Calculated properties

Calculations on Au<sub>6</sub>Al (R-3) with DFT (r2SCAN) yield a cell parameter a of 11.80 angstrom, a c-axis lattice parameter of 3.035 angstrom, a theoretical density of 16.46 g cm⁻³, a mean NN distance of 2.602 angstrom, a shortest Au nearest-neighbour distance of 2.602 angstrom and a maximum distance from Au to its first-shell neighbors of 3.035 angstrom.